Simulation summary

compound	space group	case	method	theoretical minimum vertical band gap [eV]
MgZn3Se2Te2	P3m1	at 8 GPa	TASK	2.490